{"formula": "S2Sc2Se", "sg": "Immm, No. 71", "case": "+1% uniaxial strain parallel to [001]", "xc": "r²SCAN", "cell volume per atom [Å³ per atom]": 23.0}